Simulation summary

r2SCAN run on Al2O3 (aluminium oxide) (R-3c), glide on (01-12) with slip vector 1/3[20-2-1], cut between adjacent atomic planes with a spacing of 1.35 Å finished: magnitude of the slip vector = 6.998 Å
r2SCAN on r2SCAN+rVV10 geometries run on a free-standing (111) film of 2 cation layers cut from polar orthorhombic (Pca21) Hf0.5Zr0.5O2, polar axis c, Hf and Zr in alternate planes, in-plane lattice relaxed, with areas as cut, bare, faces named by its polarization as cut (remark: not checked against measurements) finished: relative energy of the parent bulk polymorph, referenced to bulk monoclinic P21/c = 54.6 meV per cation
ωB97M-V//PBE0-D3(BJ) run on gas-phase reaction Ti(NEt2)(OMe)3 → TiH(OMe)3 + EtN=CHMe (remark: not checked against measurements) finished: one-step activation enthalpy at 298 K = 167.7 kJ mol⁻¹, ΔG^‡ for one step at 298 K, 1 bar = 176 kJ mol⁻¹, ΔG^‡ for one step at 500 K, 1 bar = 178 kJ mol⁻¹, ΔG^‡ for one step at 700 K, 1 bar = 180 kJ mol⁻¹
r2SCAN run on CuAl2 (copper dialuminide) (I4/mcm), Rh incorporated on the Al sublattice (remark: not checked against measurements) finished: solution energy of Rh relative to bulk Rh and bulk Al = -0.74 eV